Sn3TaS6Se2, point defect v_Sn (q = 0) (next to 6 S) in a sheet, 36-atom cell; r²SCAN; height between the outermost atoms: 3.117 Å; mean outward shift of the defect site's first shell of neighbours: 0.086 Å; largest shift of a host atom: 0.275 Å
Hf3S2SeTe3, point defect v_S (q = 0) in a sheet, 36-atom cell; r²SCAN; height between the outermost atoms: 3.533 Å; mean outward shift of the defect site's first shell of neighbours: 0.453 Å; largest shift of a host atom: 0.455 Å
PtTeSe4, point defect Li_Pt in a sheet, 12.5% Li; r²SCAN; height between the outermost atoms: 3.751 Å; mean distance from the doped site to its 6 nearest neighbours: 2.769 Å; change in area per atom: 0.033 %
Ga6Se5S, neutral Se vacancy (site 4 of 5) in a sheet, 36-atom cell; r²SCAN; height between the outermost atoms: 5.016 Å; mean outward shift of the defect site's first shell of neighbours: -0.261 Å; largest shift of a host atom: 0.340 Å
Nb2ZrTe6 in C2/m, 2D slab, 1 layer; r2SCAN+D3(BJ); height between the outermost atoms: 3.717 Å; lattice constant a: 3.757 Å; lattice constant b: 19.67 Å
SiAsS in P-1, 2D slab, 4 layers; HSE06+D3 (remark: doubtful: the cell may not be fully relaxed); height between the outermost atoms: 19.20 Å; mean spacing of the layers: 5.476 Å
ZrVTe4, neutral Zr vacancy in a sheet, 36-atom cell; r²SCAN; height between the outermost atoms: 3.631 Å; mean outward shift of the defect site's first shell of neighbours: -0.187 Å; largest shift of a host atom: 0.430 Å
Mo2S2SeTe, point defect As_S (site 2 of 2) in a sheet, 12.5% As; r²SCAN; height between the outermost atoms: 3.640 Å; mean distance from the doped site to its 3 nearest neighbours: 2.501 Å; change in area per atom: 1.476 %